Simulation summary

Q: What does r2SCAN on HSE06 geometries give for a nearest-neighbor Zn_Ga–F_i pair in GaN (charge -1, spin 1/2, about Cs symmetry, nucleus: Ga with 4 N at 1.95 to 1.96 Å, 2.68 Å from the atom with the most spin)?
A: The ⁶⁹Ga nuclear quadrupole coupling eQV_zz/h is 5.27 MHz and the N↑ − N↓ in the atom's Voronoi cell is -0.002 electrons.